Calculated properties

a shorted capacitor of polar (Pca21) ZrO2 (001) between W(110) electrodes, 8 cation planes thick, bcc W strained to fit the film, abrupt single-domain model, polarization counted from cubic fluorite, with 1/2 O removed for each outermost cation at its top interface, polarized toward the top interface
functional: LDA on r2SCAN+rVV10 geometries
remark: not checked against measurements
normal component of the electric field within the film (negative if directed against the polarisation): -1.0 MV/cm

amorphous indium zinc oxide with an atomic In:Zn ratio of 5:1, O atom (bonded to 3 In and 1 Zn at 2.04 to 2.36 Å), quenched, defect-free, sample ID 4
functional: HSE06 on r2SCAN geometries
remark: such values missed their lab check; a learned potential made the glass
¹⁷O quadrupolar coupling constant C_Q: 2.15 MHz

zinc-blende InP (F-43m), C on P's site next to a vacancy of P, charge +1, spin 1/2, about Cs symmetry, nucleus: In with 4 P at 2.55 to 2.59 Å, 4.11 Å from the atom with the most spin, mean of 2 alike
functional: HSE
remark: this charge is never the stable one; the isotropic part lacks core polarization
¹¹⁵In isotropic hyperfine constant: 57.1 MHz
axial component of the ¹¹⁵In hyperfine tensor, (A∥ − a$_{iso}$)/2: 3.58 MHz

anatase polymorph of TiO$_2$ with substitution of 1 Ti by P and 1 O by N in every 16 formula units, most stable configuration found, fully relaxed cell, P1 symmetry
functional: r2SCAN+rVV10
remark: not checked against measurements
min. lattice const.: 3.738 Å
intermediate lattice parameter: 3.799 Å
longest lattice parameter: 9.613 Å
V$_{cell}$/Z: 34.12 Å3
largest deviation of an atom from its ideal position: 0.62 Å

amorphous gallium zinc oxide with an atomic Ga:Zn ratio of 2:1, Ga atom (with a share of the trapped electrons; neighbours O at 1.85, 1.92 and 2.05 Å; nearest metal Zn at 2.43 Å; 1.71 Å from the defect) at an O vacancy (charge 0; the missing O was bonded to 2 Ga and 1 Zn; nearest metals Ga at 1.7 Å, Zn at 1.7 Å, Ga at 2.4 Å, Ga at 3.2 Å and Ga at 3.5 Å)
functional: HSE06 ΔSCF on r2SCAN geometries
remark: not checked against measurements; a learned potential made the glass
Ga 2p chemical shift in binding energy, referenced to the average of all Ga sites in the defect-free film: -0.57 eV

aqueous conversion of [Sn(C2O4)(OH)]⁻ (distorted trigonal pyramidal, singlet, ligand bound by 2 carboxyl O) to [Sn(C2O4)(OH)(H2O)]⁻ (seesaw, singlet, ligand bound by 2 carboxyl O), balanced by liquid water; ligand, in any protonation state: oxalate
functional: PBE0-D3(BJ)/SMD//B3LYP-D4 with no outer waters
remark: not checked against measurements
ΔG° at 25 °C: 9.1 kJ/mol

interstitial oxygen close to the interface of SiO$_2$ with the (11$\bar{2}$0) face of 4H-SiC, 7.4 Å from interface 2 inside 4H-SiC, 1 C + 2 Si bonds in charge state +2, 4 Si bonds in charge state -2
functional: HSE
remark: one site in one model
M$_{tot}$ (spin) for charge state 0: 0.00 μB
distance from the O atom to its nearest bonded neighbor, C, in the 0 charge state: 1.395 Å
IAO-based partial atomic charge on O at total charge 0: -0.65 e

gallium phosphide, H-vacancy pair ($\mathrm{H_{i}}$–$\mathrm{V_{Ga}}$), charge -1, spin 1/2, about Cs symmetry, nucleus: Ga with 4 P at 2.35 to 2.38 Å, 2.35 Å from the atom with the most spin, mean of 2 alike
functional: PBEsol on HSE06 geometries
remark: the isotropic part lacks core polarization
isotropic hf interaction constant a of ⁶⁹Ga: -20.0 MHz
⁶⁹Ga anisotropic hyperfine parameter b (A∥ = a + 2b): 3.02 MHz

gaseous BMe2(OH), name: hydroxydimethylborane
functional: binary-encounter-Bethe (BEB) theory on G0W0 levels//ωB97X-D3(BJ)
remark: this method missed its lab check
σ$_{max}$ (total electron-impact ionization): 10.1 Å²

W (Pm-3n), Bi migration by the vacancy mechanism, on W's site, paired with a vacancy of W
functional: r²SCAN
remark: not checked against measurements
migration barrier E$_m$ (∥ [010]): 4.05 eV
upper bound on the migration barrier for three-dimensional diffusion: 4.09 eV
maximum saddle-point energy of the dopant-moving jumps, with the lowest dopant–vacancy pair as zero: 2.75 eV
impurity–vacancy binding energy (positive if attractive): 1.81 eV

diamond cubic Si (Fd-3m), As on Si's site next to S on Si's site, charge 0, spin 1/2, about Cs symmetry, nucleus: Si with 4 Si at 2.36 to 2.37 Å, 5.87 Å from the atom with the most spin, mean of 2 alike
functional: HSE
remark: the cell is far too small for this state
Voronoi atomic spin population ρ: 0.010 electrons
s contribution to the site's PAW-sphere spin magnetisation: 0.002 electrons
p-projected spin magnetization within the atom's PAW sphere: 0.001 electrons

O vacancy decorated with 2 H atoms in the interfacial region of HfO$_2$ on Si(001), depth 6.5 Å into a-HfO$_2$ above interface 1, the upper Si(001) face
functional: HSE
remark: one site in one model; a lower structure may be missing; not checked against measurements
energy change on passivation, with atoms exchanged with H$_2$ molecules and the Fermi level at the centre of the silicon band gap (negative if energy is released): -0.95 eV

gaseous BMe2(SiCl3), name: dimethyl(trichlorosilyl)borane
functional: binary-encounter-Bethe (BEB) theory on G0W0 levels//ωB97X-D3(BJ)
remark: not checked against measurements
total ionisation cross section σ$_{ion}$ for 100 eV electrons: 20.4 Å²
total ionisation cross section σ$_{ion}$ for 200 eV electrons: 15.7 Å²
total ionisation cross section σ$_{ion}$ for 500 eV electrons: 8.94 Å²
total ionisation cross section σ$_{ion}$ for 1000 eV electrons: 5.35 Å²

a-In–Ga–Zn–O with cation ratio In:Ga:Zn = 1:1:2, O atom (bonded to 1 In, 1 Ga and 2 Zn at 1.87 to 2.16 Å), quenched, defect-free, sample ID 8
functional: r²SCAN
remark: such values missed their lab check; a learned potential made the glass; the sign means little, as η is near 1
¹⁷O quadrupolar coupling constant C_Q: 3.09 MHz
asymmetry η$_Q$ of the quadrupole coupling tensor: 0.92

amorphous phase of Hf$_2$Si$_2$O$_5$N$_2$, reaction Hf-O + H2 → Hf-H + H-O of one molecule with one Hf-O bond, for a single Hf–O bond of 2.17 Å chosen as representative, the attacked Hf having 6 O and 1 N nearest neighbours and the leaving O having 1 Si and 2 Hf, at 98° and 121° to the bond
functional: r2SCAN+rVV10
remark: a learned potential made the glass; other bonds change too; the attacked bond doesn't fully break
change in zero-point energy from the isolated gas molecule and empty glass to the transition state: 0.14 eV
zero-point energy correction to the reaction energy (relative to the free gas and the empty glass): 0.26 eV

initial complex of RhH$_2$Cl with SiH$_4$ on the gas-phase ligand-exchange pathway to RhH$_3$ + SiH$_3$Cl, calculated as a singlet
functional: ωB97X-D3(BJ)
r_Rh–Cl (bond cleaved in the reaction): 2.24 Å
Mayer bond order for the rhodium–chlorine bond that undergoes cleavage in the reaction: 0.89
r_Si–H (bond cleaved in the reaction): 1.70 Å
Mayer bond order for the silicon–hydrogen bond that undergoes cleavage in the reaction: 0.43
r_Rh–H (bond formed during the reaction): 1.62 Å
Mayer bond order for the rhodium–hydrogen bond established in the course of the reaction: 0.51